First-principles data

According to ωB97M-V//ωB97X-D3(BJ), the gas-phase dissociative electron attachment e⁻ + Se(vinyl)2 → Se(vinyl)⁻ + C2H3 (remark: not checked against measurements) has a thermochemical threshold energy at 0 K of 0.98 eV.
According to PBE0-D3(BJ)//ωB97X-D3(BJ), the gas-phase dissociative ionization e⁻ + HfF4(NHMe2) → HfF4⁺ + HNMe2 + 2 e⁻ (remark: not checked against measurements) has a thermochemical threshold energy at 0 K of 15.01 eV.
At the ωB97M-V//ωB97X-D3(BJ) level, dissociative electron attachment to gas-phase SiH₂=NH giving H⁻ + SiHNH (parent molecule: silanimine) (remark: not checked against measurements) shows a thermochemical threshold energy at 0 K of 2.65 eV.
At the ωB97M-V//ωB97X-D3(BJ) level, the gas-phase DEA reaction PdOCl + e⁻ → PdCl⁻ + O (remark: not checked against measurements) shows a thermochemical threshold energy at 0 K of 0.28 eV.
At the CCSD(T)//ωB97X-D3(BJ) level, the gas-phase dissociative electron attachment e⁻ + MoOCl(OEt) → MoOCl + OEt⁻ (remark: not checked against measurements; some of this molecule's thresholds have a large triples correction) shows a thermochemical threshold energy at 0 K of 2.52 eV.
According to CCSD(T)//ωB97X-D3(BJ), the gas-phase dissociative ionization e⁻ + PMe2(NHMe) → PMe(NHMe) + CH3⁺ + 2 e⁻ (remark: not checked against measurements) has a thermochemical threshold energy at 0 K of 12.74 eV.
At the B2GP-PLYP-D3(BJ)//ωB97X-D3(BJ) level, the gas-phase dissociative electron attachment e⁻ + Ta(NtBu)(NH2)2 → Ta(NH2)2⁻ + NtBu (remark: not checked against measurements; spin-contaminated) shows a thermochemical threshold energy at 0 K of 6.10 eV.
According to r²SCAN-D4//ωB97X-D3(BJ), the gas-phase dissociative electron attachment e⁻ + Ta(OEt) → Ta + OEt⁻ (remark: not checked against measurements; includes a large, rough spin-orbit shift; an atom's spin-orbit lowering may be too small) has a thermochemical threshold energy at 0 K of 2.79 eV.
At the ωB97M-V//ωB97X-D3(BJ) level, the dissociative (e,2e) reaction of gas-phase GeF₂I₂ leading to neutral GeF₂I and the I⁺ ion (remark: not checked against measurements) shows a thermochemical threshold energy at 0 K of 12.74 eV.
According to r²SCAN-D4//ωB97X-D3(BJ), the dissociative (e,2e) reaction of gas-phase GeH₃(SH) leading to neutral GeH₂(SH) and the H⁺ ion (remark: not checked against measurements) has a thermochemical threshold energy at 0 K of 16.90 eV.
At the B2GP-PLYP-D3(BJ)//ωB97X-D3(BJ) level, the gas-phase dissociative ionization e⁻ + AlH(vinyl) → AlH⁺ + C2H3 + 2 e⁻ (remark: not checked against measurements) shows a thermochemical threshold energy at 0 K of 10.49 eV.
According to ωB97M-V//ωB97X-D3(BJ), the gas-phase dissociative ionization e⁻ + AlBr3(NCMe) → AlBr2(NCMe)⁺ + Br + 2 e⁻ (NCMe: acetonitrile) (remark: not checked against measurements) has a thermochemical threshold energy at 0 K of 10.09 eV.
According to PBE0-D3(BJ)//ωB97X-D3(BJ), the gas-phase ion-pair formation e⁻ + Cu(N2) → Cu⁻ + N2⁺ + e⁻ (remark: not checked against measurements) has a thermochemical threshold energy at 0 K of 14.66 eV.
According to r²SCAN-D4//ωB97X-D3(BJ), the gas-phase dissociative electron attachment e⁻ + SiH3(CH2SiMe3) → SiH2(CH2SiMe3)⁻ + H (remark: not checked against measurements) has a thermochemical threshold energy at 0 K of 2.55 eV.
At the r²SCAN-D4//ωB97X-D3(BJ) level, the gas-phase dissociative ionization e⁻ + Si3Cl8 → SiCl3SiCl2SiCl2 + Cl⁺ + 2 e⁻ (parent molecule: octachlorotrisilane) (remark: not checked against measurements) shows a thermochemical threshold energy at 0 K of 17.47 eV.
At the r²SCAN-D4//ωB97X-D3(BJ) level, the gas-phase DEA reaction TeF₃ + e⁻ → TeF₂⁻ + F (remark: not checked against measurements) shows a thermochemical threshold energy at 0 K of 1.16 eV.
According to r²SCAN-D4//ωB97X-D3(BJ), the gas-phase dissociative ionization e⁻ + P(OMe)2 → P(OMe) + OCH3⁺ (rearranged) + 2 e⁻ (remark: not checked against measurements) has a thermochemical threshold energy at 0 K of 10.82 eV.
According to r²SCAN-D4//ωB97X-D3(BJ), the gas-phase dissociative electron attachment e⁻ + Ti(iPr)(OMe)3 → Ti(iPr)(OMe)2 + OCH3⁻ (remark: not checked against measurements) has a thermochemical threshold energy at 0 K of 3.10 eV.
According to PBE0-D3(BJ)//ωB97X-D3(BJ), the gas-phase ion-pair formation e⁻ + ScH2(NH2) → ScH2⁺ + NH2⁻ + e⁻ (remark: not checked against measurements; a ground state's spin is unsure) has a thermochemical threshold energy at 0 K of 10.46 eV.
According to PBE0-D3(BJ)//ωB97X-D3(BJ), electron-impact production of H⁺ from gaseous SnH with neutral Sn and 2 free electrons in the final state (remark: not checked against measurements; an atom's spin-orbit lowering may be too small) has a thermochemical threshold energy at 0 K of 16.10 eV.
According to B2GP-PLYP-D3(BJ)//ωB97X-D3(BJ), the gas-phase ion-pair formation e⁻ + Hf(NH2)3(NMe2) → Hf(NH2)2(NMe2)⁺ + NH2⁻ + e⁻ (remark: not checked against measurements) has a thermochemical threshold energy at 0 K of 9.49 eV.
According to r²SCAN-D4//ωB97X-D3(BJ), the gas-phase dissociative electron attachment e⁻ + InMe2(Me-amd) → InMe(Me-amd)⁻ + CH3 (Me-amd: N,N'-dimethylacetamidinato) (remark: not checked against measurements) has a thermochemical threshold energy at 0 K of 1.32 eV.
According to r²SCAN-D4//ωB97X-D3(BJ), the gas-phase dissociative ionization e⁻ + AlCl3(PH3) → AlCl2(PH3)⁺ + Cl + 2 e⁻ (remark: not checked against measurements) has a thermochemical threshold energy at 0 K of 11.48 eV.
According to CCSD(T)//ωB97X-D3(BJ), the dissociative (e,2e) reaction of gas-phase FNO₂ leading to neutral FNO and the O⁺ ion (remark: not checked against measurements) has a thermochemical threshold energy at 0 K of 16.24 eV.
At the ωB97M-V//ωB97X-D3(BJ) level, the gas-phase dissociative ionization e⁻ + Se(SiH3) → Se⁺ + SiH3 + 2 e⁻ (remark: not checked against measurements) shows a thermochemical threshold energy at 0 K of 12.90 eV.
At the PBE0-D3(BJ)//ωB97X-D3(BJ) level, the gas-phase ion-pair formation e⁻ + SiCpMe3 → SiMe3⁺ + Cp⁻ + e⁻ (remark: not checked against measurements) shows a thermochemical threshold energy at 0 K of 7.60 eV.
At the B2GP-PLYP-D3(BJ)//ωB97X-D3(BJ) level, the gas-phase dissociative electron attachment e⁻ + Sn(OtBu)3 → Sn(OtBu)2⁻ + OtBu (remark: not checked against measurements) shows a thermochemical threshold energy at 0 K of 0.85 eV.
According to CCSD(T)//ωB97X-D3(BJ), the gas-phase dissociative ionization e⁻ + TiCl3(SMe) → TiCl3⁺ + SMe + 2 e⁻ (remark: not checked against measurements; some of this molecule's thresholds have a large triples correction) has a thermochemical threshold energy at 0 K of 11.73 eV.
At the ωB97M-V//ωB97X-D3(BJ) level, gas-phase RhH(OAc)⁺ production via e⁻ + RhH(OAc)₂ → RhH(OAc)⁺ + OAc + 2e⁻ (remark: not checked against measurements) shows a thermochemical threshold energy at 0 K of 12.03 eV.
According to ωB97M-V//ωB97X-D3(BJ), the gas-phase dissociative ionization e⁻ + SnMe2F → SnMe2⁺ + F + 2 e⁻ (remark: not checked against measurements) has a thermochemical threshold energy at 0 K of 11.69 eV.
According to r²SCAN-D4//ωB97X-D3(BJ), the gas-phase ion-pair formation e⁻ + CoBr2 → CoBr⁺ + Br⁻ + e⁻ (remark: not checked against measurements; an electronic state is unsure) has a thermochemical threshold energy at 0 K of 8.90 eV.
According to ωB97M-V//ωB97X-D3(BJ), the dissociative (e,2e) ionization of gas-phase Mo(C₆H₆) to Mo⁺ and neutral C₆H₆ (remark: not checked against measurements) has a thermochemical threshold energy at 0 K of 8.09 eV.